Calculated properties

Crystal; Case; Functional; Conduction band minimum below the vacuum level [eV]
boron monoselenide; ultrathin sheet, parallel-stacked bilayer, Se on top of B; HSE06+D3; 2.74